Compound & Symmetry & Case & Method & Electron affinity [eV] \\
\hline
ilmenite-type zinc metagermanate (10-11) & - & 12.4 Å thick layer & HSEsol & 4.7 \\
Al2 In2 P1 Sb3 (010) & Cm & 6.6 Å thick layer & DFT (PBEsol) & 4.8 \\
Cs2SnZn2Te4 & C2/m & (010) surface, 6.7 Å film & DFT (r2SCAN) & 1.6 \\
Hg1 K2 Se1 Te1 (100) & P2$_1$/m & 15.9 Å thick layer & DFT (LDA) & 3.1 \\
Al2 As1 In1 P2 (100) & I-4m2 & 6.0 Å thick layer & DFT (r2SCAN) & 4.8 \\
Cd1 F4 Rb2 (001) & I4/mmm & 13.8 Å thick layer & r²SCAN+rVV10 & 1.4 \\
Cd2 K1 Na1 Sb2 (11-20) & P-3m1 & 9.6 Å thick layer & r²SCAN+rVV10 & 3.0 \\
Ga5 In1 Se3 Te3 & - & neutral selenium-on-tellurium antisite (site 1 of 3) in a sheet, 36-site supercell & HISS & 3.4 \\
Re1 S4 W1 & P-1 & isolated sheet, 1L & rev-vdW-DF2 & 5.8 \\
potassium monophosphide (KP) & P2$_1$2$_1$2$_1$ & (100) surface plane, 12.0 Å thick layer & DFT (r2SCAN) & 2.4 \\
Ag2 Ge1 S2 Te1 (010) & Imm2 & 11.9 Å thick layer & hybrid DFT (HSE06) & 4.4 \\
ordered InP$_{0.5}$As$_{0.5}$ (010) & Pmc2$_1$ & 7.3 Å thick layer & HLE17 & 4.8 \\
Al4 As1 Ga1 P4 (100) & Imm2 & 7.8 Å thick layer & r²SCAN+D3(BJ) & 4.2 \\
Al3 As2 In1 P2 (010) & Cm & 8.0 Å thick layer & r²SCAN+D3(BJ) & 4.1 \\
Cd4 Hg1 S1 Se4 (100) & Imm2 & 4.3 Å thick layer & hybrid DFT (HSE06) & 3.8 \\
As2 Ga1 In3 N2 (010) & Cm & 3.8 Å thick layer & DFT (PBEsol) & 3.7 \\
Pt3 S8 Sn1 & - & neutral sulfur-site vacancy (site 2 of 4) in a sheet, 36-site supercell & HSE03+SOC & 5.1 \\
Mg1 Mo1 O6 Te1 & - & isolated sheet & DFT (r2SCAN) & 4.7 \\
AgCuAl2S4 & I-42m & (100) surface, 5.3 Å film & r²SCAN+D3(BJ)-ATM & 4.9 \\
Cd1 Mg1 Se1 Te1 (010) & Cc & 13.2 Å thick layer & DFT (r2SCAN) & 3.7 \\
In2ZrCl6 & C2/m & (001) surface, 11.5 Å film & DFT (PBEsol) & 4.2 \\
O3 Sr2 Zn1 (001) & C2/c & 5.9 Å thick layer & DFT (r2SCAN) & 2.2 \\
Ag2 Cd1 Ge1 Se2 Te2 (110) & Fmm2 & 9.2 Å thick layer & DFT (PBEsol) & 4.3 \\
As2 Mg1 O6 (11-20) & P-31m & 7.2 Å thick layer & HSEsol & 5.1 \\